Calculated properties

transition-state theory on optB88-vdW//r2SCAN+rVV10 gives the reaction O-H* + Si2H6 → O-SiH3* + SiH4 on methyl-functionalized amorphous SiO$_2$ (model of SiOCH) with 2.8 Si-CH$_3$/nm² and 1.4 OH/nm² (1.45 nm² supercell, gas pressure 10 Pa) (remark: r2SCAN+rVV10 missed its lab check on sticking probabilities; one patch of a glass that a learned potential made; the slab may have a lower form; with estimated vibrations) a log10(k/s⁻¹) from the adsorbed state at 250 °C of -5.9.
transition-state theory on optB88-vdW//r2SCAN+rVV10 predicts that the reaction N-H* + Ru(PhEt)(Et-chd) → N-Ru(Et-chd)(PhEt·H)* (Ru(PhEt)(Et-chd) = (1-ethyl-1,4-cyclohexadiene)(ethylbenzene)ruthenium) at a full inhibitor layer of acetic acid (bound by AcOH + NH2* → C2H3O2* + NH3; 4.3 per nm²), less one molecule per cell, on amorphous Si$_3$N$_4$ with 4.3 NH$_2$ and 4.3 NH per 100 Å² of surface (1.16 nm² supercell, gas pressure 10 Pa) (remark: not checked against measurements; a spectator ligand has slipped on or left its metal; an unconfirmed saddle; crowded by its periodic images; its edge-sharing tetrahedra may be unusually reactive; one patch of a glass that a learned potential made; the slab has a lower form; with estimated vibrations) has a log10(k/s⁻¹) from the adsorbed state at 250 °C of -11.5.
transition-state theory on rev-vdW-DF2//r2SCAN+rVV10 predicts that the reaction [C5H9O2]* + MoCl5 → Cl* + [C5H9O2]MoCl4* at a full inhibitor layer of pivalic acid (bound by tBuCOOH → C5H9O2* + ½ H2; 3.9 per nm²), less one molecule per cell, on clean TiN (100) facet (1.78 nm² supercell, gas pressure 10 Pa) (remark: not checked against measurements; each molecule is taken to wait as the bound ion; from a constrained structure, not a true saddle; the adsorbed precursor is ionized, so this holds only at about one per cell; with estimated vibrations) has a log10(k/s⁻¹) from the adsorbed state at 400 °C of -11.3.
transition-state theory on optB88-vdW//r2SCAN+rVV10 predicts that the reaction [C7H5O]* + Hf(NMe2)4 → NMe2* + [C7H5O]Hf(NMe2)3* (Hf(NMe2)4 = tetrakis(dimethylamido)hafnium) at a full inhibitor layer of benzaldehyde (bound by benzaldehyde → C7H5O* + ½ H2; 2.0 per nm²) on clean W(110) surface (1.48 nm² supercell, gas pressure 10 Pa) (remark: not checked against measurements; an unconfirmed saddle; with estimated vibrations) has a log10(k/s⁻¹) from the adsorbed state at 250 °C of 3.9.
transition-state theory on rev-vdW-DF2//r2SCAN+rVV10 predicts that the reaction Hf(MeCp)2Me(OMe) → Hf(MeCp)2(OMe)* + Me* (Hf(MeCp)2Me(OMe) = methoxo(methyl)bis(methylcyclopentadienyl)hafnium) at a full inhibitor layer of butanal (bound by butanal → C4H7O* + ½ H2; 3.8 per nm²) on bare Ru(0001) (1.57 nm² cell, gas at 10 Pa) (remark: not checked against measurements; with estimated vibrations) has a log10(k/s⁻¹) from the adsorbed state at 250 °C of -4.7.
transition-state theory on optB88-vdW//r2SCAN+rVV10 predicts that the reaction MoOF4 → MoOF3* + F* at a full inhibitor layer of bis(dimethylamino)dimethylsilane (bound by SiMe2(NMe2)2 + H* → SiC4H12N* + C2H7N; 1.8 per nm²) on amorphous Al2O3 with 7.2 OH per nm² (1.11 nm² cell, gas at 10 Pa) (remark: not checked against measurements; from a constrained structure, not a true saddle; one patch of a glass that a learned potential made; the slab has a lower form; the top may be a constrained point on the way into the layer; with estimated vibrations) has a log10(k/s⁻¹) from the adsorbed state at 400 °C of 5.4.
transition-state theory on rev-vdW-DF2//r2SCAN+rVV10 gives the reaction Hf(NMe2)4 → Hf(NMe2)3* + NMe2* (Hf(NMe2)4 = tetrakis(dimethylamido)hafnium) at a full inhibitor layer of bis(dimethylamino)dimethylsilane (bound by SiMe2(NMe2)2 → SiC6H17N2* + ½ H2; 2.0 per nm²) on clean Mo(110) surface (1.54 nm² supercell, gas pressure 10 Pa) (remark: not checked against measurements; from a constrained structure, not a true saddle; the inhibitors move aside, over an unknown barrier; with estimated vibrations) a log10(k/s⁻¹) from the adsorbed state at 250 °C of -28.9.
transition-state theory on rev-vdW-DF2//r2SCAN+rVV10 predicts that the reaction [C5H7O2]* + MoCl5 → Cl* + [C5H7O2]MoCl4* at a full inhibitor layer of acetylacetone (enol) (bound by Hacac + OH* → C5H7O2* + H2O; 2.0 per nm²) on OH-terminated amorphous TiO$_2$ (4.1 OH nm⁻²) (1.46 nm² supercell, gas pressure 10 Pa) (remark: not checked against measurements; from a constrained structure, not a true saddle; one patch of a glass that a learned potential made; the constraint may raise the top; with estimated vibrations) has a log10(k/s⁻¹) from the adsorbed state at 400 °C of 10.1.
transition-state theory on ωB97M-V//r2SCAN+rVV10 predicts that the reaction O-H* + HfCpCl3 → O-HfCl3* + CpH (HfCpCl3 = trichloro(cyclopentadienyl)hafnium) at a full inhibitor layer of (dimethylamino)trimethylsilane (bound by SiMe3(NMe2) + H* → SiC3H9* + C2H7N; 2.5 per nm²), less one molecule per cell, on amorphous HfO2 with 6.7 OH per nm² (1.19 nm² cell, gas at 10 Pa) (remark: not checked against measurements; one patch of a glass that a learned potential made; with estimated vibrations) has a log10(k/s⁻¹) from the adsorbed state at 250 °C of -1.5.